Simulation summary

- In-Ga-Zn oxide (amorphous, 1:3:6 metal atomic ratio), O atom (bonded to 1 Ga and 2 Zn; 3.12 Å from the defect) at interstitial H (charge -1; as H on metal; nearest metals Ga at 1.6 Å, Zn at 1.9 Å, Zn at 2.6 Å, Ga at 2.7 Å and Ga at 3.1 Å): LAK on r²SCAN geometries (remark: such values missed their lab check; a learned potential made the glass; usually not the lowest form at this charge) C_Q(¹⁷O) 4.82 MHz
- low-density a-InGaZnO4 model with ρ = 4.75 g·cm⁻³, O atom (neighbours Ga at 1.88 Å (which has 4 O), In at 2.03 Å (5 O), In at 2.11 Å (3 O); 3.15 Å from the defect) at an O vacancy (charge 0; the missing O was bonded to 1 In and 2 Ga; nearest metals In at 1.6 Å, Ga at 1.6 Å, Ga at 2.5 Å, Ga at 3.3 Å and Ga at 3.6 Å): HSE06 on r²SCAN geometries (remark: such values missed their lab check; a learned potential made the glass; includes a lasting rearrangement of the glass) C_Q(¹⁷O) 5.15 MHz, quadrupole asymmetry parameter η 0.41
- In-Ga-Zn oxide (amorphous, 3:1:2 metal atomic ratio), O atom (bonded to 2 In and 1 Zn; 3.01 Å from the defect) at an O vacancy holding two H (charge +2; as one H on metal and a hydroxyl; the missing O was bonded to 2 In, 1 Ga and 1 Zn; nearest metals In at 2.0 Å, In at 2.2 Å, Ga at 2.2 Å, Zn at 2.9 Å and Ga at 3.4 Å): r²SCAN (remark: such values missed their lab check; a learned potential made the glass) C_Q(¹⁷O) 4.76 MHz, quadrupole asymmetry parameter η 0.65
- amorphous In-Ga-Zn oxide (In:Ga:Zn = 3:1:1), O atom (bonded to 3 In and 1 Ga; 2.70 Å from the defect) at an O vacancy holding one H (charge +1; as H on metal; the missing O was bonded to 3 In; nearest metals In at 2.1 Å, In at 2.1 Å, In at 2.1 Å, Ga at 3.5 Å and In at 3.8 Å): HSE06 on r²SCAN geometries (remark: such values missed their lab check; a learned potential made the glass) C_Q(¹⁷O) 2.51 MHz
- In-Ga-Zn oxide (amorphous, 5:1:6 metal atomic ratio), O atom (bonded to 1 Ga and 3 Zn at 1.83 to 2.15 Å), defect-free, quenched sample 3: HSE06 on r²SCAN geometries (remark: such values missed their lab check; a learned potential made the glass) C_Q(¹⁷O) -2.70 MHz
- amorphous InGaO_x (In/Ga = 1/1), O atom (bonded to 1 In and 2 Ga at 1.81 to 2.12 Å), defect-free, quenched sample 3: r²SCAN with semicore states (remark: such values missed their lab check; a learned potential made the glass) C_Q(¹⁷O) 4.82 MHz
- amorphous In-Ga-Zn oxide (In:Ga:Zn = 2:2:1), O atom (bonded to 3 In and 1 Ga at 1.93 to 2.53 Å), defect-free, quenched sample 6: r²SCAN with semicore states (remark: such values missed their lab check; a learned potential made the glass) C_Q(¹⁷O) 3.47 MHz
- In-Ga-Zn oxide (amorphous, 4:2:3 metal atomic ratio), O atom (bonded to 1 In, 2 Ga and 1 Zn; 3.07 Å from the defect) at an O vacancy holding one H (charge +1; as H on metal; the missing O was bonded to 2 In and 2 Ga; nearest metals Ga at 1.8 Å, Ga at 2.1 Å, In at 2.5 Å, In at 2.5 Å and Zn at 3.2 Å): HSE06 on r²SCAN geometries (remark: such values missed their lab check; a learned potential made the glass) C_Q(¹⁷O) -3.33 MHz
- In-Ga-Zn oxide (amorphous, 1:1:2 metal atomic ratio), O atom (bonded to 3 In and 1 Ga; 3.81 Å from the defect) at interstitial H (charge -1; as H on metal; nearest metals Zn at 1.7 Å, In at 1.9 Å, Zn at 2.7 Å, Ga at 2.9 Å and Zn at 3.4 Å): HSE06 on r²SCAN geometries (remark: such values missed their lab check; a learned potential made the glass; usually not the lowest form at this charge; includes a lasting rearrangement of the glass; the sign means little, as η is near 1) C_Q(¹⁷O) 1.61 MHz
- In2O3 in the amorphous state, O atom (bonded to 3 In; 3.85 Å from the defect) at interstitial H (charge +1; as a hydroxyl; nearest metals In at 2.5 Å, In at 2.6 Å, In at 2.7 Å, In at 2.8 Å and In at 3.0 Å): HSE06 on r²SCAN geometries (remark: such values missed their lab check; a learned potential made the glass; the sign means little, as η is near 1) C_Q(¹⁷O) 4.43 MHz
- amorphous In-Ga-Zn oxide (In:Ga:Zn = 1:2:1), O atom (bonded to 3 In and 1 Ga at 1.92 to 2.28 Å), defect-free, quenched sample 1: r²SCAN (remark: such values missed their lab check; a learned potential made the glass) C_Q(¹⁷O) -2.66 MHz, quadrupole asymmetry parameter η 0.57
- amorphous In-Ga-Zn oxide (In:Ga:Zn = 3:2:1), O atom (bonded to 3 In and 1 Ga; 3.86 Å from the defect) at interstitial H (charge -1; as H on metal; nearest metals Zn at 1.8 Å, In at 1.9 Å, Ga at 2.9 Å, Zn at 3.1 Å and In at 3.1 Å): HSE06 on r²SCAN geometries (remark: such values missed their lab check; a learned potential made the glass; usually not the lowest form at this charge) C_Q(¹⁷O) 3.03 MHz
- In-Ga-Zn oxide (amorphous, 2:1:2 metal atomic ratio), O atom (bonded to 3 In and 1 Ga; 2.83 Å from the defect) at an O vacancy holding one H (charge -1; as H on metal; the missing O was bonded to 2 In, 1 Ga and 1 Zn; nearest metals Zn at 1.9 Å, In at 2.0 Å, In at 2.5 Å, Ga at 2.6 Å and Zn at 3.2 Å): HSE06 on r²SCAN geometries (remark: such values missed their lab check; a learned potential made the glass; metals trap two of the electrons, and in HSE06 such forms are almost never as stable as charge +1) C_Q(¹⁷O) -1.46 MHz